Calculated properties

Task: estimate the G0W0@ωB97X-D3(BJ)//ωB97X-D3(BJ) result for gaseous Ir(dmae) (name: (2-dimethylaminoethoxo)iridium) (remark: not checked against measurements).
Answer: EB of occupied level 1 (numbered from the HOMO, degenerate levels grouped) 6.2 eV, EB of occupied level 2 (numbered from the HOMO, degenerate levels grouped) 6.2 eV, EB of occupied level 3 (numbered from the HOMO, degenerate levels grouped) 7.0 eV, EB of occupied level 4 (numbered from the HOMO, degenerate levels grouped) 7.5 eV, EB of occupied level 5 (numbered from the HOMO, degenerate levels grouped) 9.8 eV and EB of occupied level 6 (numbered from the HOMO, degenerate levels grouped) 10.3 eV

Task: estimate the rev-vdW-DF2 result for the CCCHCHCH ring adsorbed on Co/Si-terminated CoSi2(110) (remark: the surface itself rearranges).
Answer: shortest adsorbate-to-substrate C–Si bond distance 1.87 angstrom, shortest adsorbate-to-substrate C–Co bond distance 2.09 angstrom, longest intra-adsorbate C-C bond length 1.45 angstrom and adsorbate C–H bond length 1.09 angstrom

Q: What does HSE06 on r²SCAN geometries give for an O atom (bonded to 2 Ga and 2 Zn at 1.86 to 2.14 Å) in Ga-Zn-O in the amorphous phase (Ga:Zn at. ratio 2:1) (pristine structure from quench run 5) (remark: such values missed their lab check; a learned potential made the glass)?
A: The ¹⁷O quadrupolar coupling constant C_Q is 1.90 MHz.

Task: estimate the B3LYP-D4/C-PCM result for the first intermediate in the aqueous cleavage of the Si-H bond of SiH(GeH3)(OH)-H (a cluster model of SiGe) by OH⁻ (3 further explicit waters, etchant at 1 mol/L, associative path; at this point: adduct).
Answer: Si–H_LG distance (LG: leaving group) 1.491 angstrom

Task: estimate the r²SCAN+rVV10 result for the etch step (*NH)2(*O)Si(OH) + HF(g) + NH3(g) → (*NH)2(*O)SiF + H2O(g) + NH3(g) (HF replacing OH, with NH3 as the proton's relay) on a-Si2N2O with coverages of 1.7 nm⁻² for NH2, 3.4 nm⁻² for OH and 3.4 nm⁻² for NH (Si site with initial bond lengths Si-O 1.62, 1.66 Å and Si-N 1.70, 1.73 Å, breaking the 1.62 Å bond, 1.18 nm² cell) (remark: its edge-sharing tetrahedra may be unusually reactive; one patch of a glass that a learned potential made; one site of one small amorphous model; the surface is metastable, as it has a lower form).
Answer: zero-point energy correction to the reaction energy from separated reactants to separated products 0.01 eV

Task: estimate the r²SCAN result for vacancy-mediated Mg diffusion in RhAl [Pm-3m, No. 221] (substitutional on the Rh site, paired with V_Rh) (remark: this method missed its lab check; an upper bound).
Answer: diffusion activation energy at constant vacancy concentration 3.55 eV

Task: estimate the PW6B95-D3(BJ)//ωB97X-D3(BJ) result for the reactant complex of the gas-phase protolysis TaH3F2 + H2 → TaH4F + HF (singlet) (remark: not checked against measurements).
Answer: H(298 K) − ΣH(free reactants, 298 K) -3.8 kJ/mol

Task: estimate the PBEsol ΔSCF on r²SCAN+rVV10 geometries result for a C atom (in CHO2; bonded to H and 2 O) of the adsorbed product of the step OH* + HCOOH → O2CH* + H2O on hydroxylated bixbyite In2O3(111), with 3.4 bridging OH per nm² (coverage 0.56 per nm²) (remark: the product may have lower forms; less sure, as electrons probably drifted into a level that the hole pulls down).
Answer: C 1s binding energy (referenced to the vacuum level of the adsorbate-free surface, calibrated to one measured line) 292.78 eV

Q: What does rev-vdW-DF2 give for *RuOF4 → *RuOF3 + *F on C2H5*-precovered Ru(0001), 4.9 C2H5* nm⁻² (1.02 nm² surface supercell) (remark: this method missed its lab check on clean surfaces' barriers; the layer has a lower arrangement that the search missed; the layer rearranges into a higher form than its reference, and a lower one may exist; the search may have missed a lower arrangement of the layer; the barrier may be far too high, as the top wasn't joined to the reactant; no saddle, as the path falls straight to the products)?
A: The barrier along the proposed path, relative to the adsorbed reactant is 0.35 eV.

Task: estimate the HSE06 result for the F-decorated V_O near the interface between the (001) face of monoclinic HfO2 and amorphous SiO2 (interface 2, 0.8 Å deep in the monoclinic HfO2) (remark: one site in one model; includes a wider rearrangement of the stack; this method missed its lab check).
Answer: ε(0/-1) − E_VBM (monoclinic HfO2) 5.24 eV

Task: estimate the DD-RSH-CAM result for an interstitial N atom in cubic Sc2O3 [Ia-3, No. 206] (remark: a lower state may be missing; the guest may have taken a host atom's site; the host's gap may be too wide; this method missed its lab check).
Answer: (-1/-3) thermodynamic transition level above the valence band edge 4.47 eV and (-1/-3) thermodynamic transition level below the conduction band edge 2.81 eV

Task: estimate the ωB97M-V with measured sublimation enthalpies result for the reaction 1/2 [Cu(Me-amd)]2(g) + [Al(CH3)2Cl]2(g) → Cu(s) + Al(Me-amd)Cl2(g) + Al(CH3)3(g) + CH3(g) (Me-amd: N,N'-dimethylacetamidinate) (remark: this method missed its lab check).
Answer: ΔH_rxn(298 K) 1.09 eV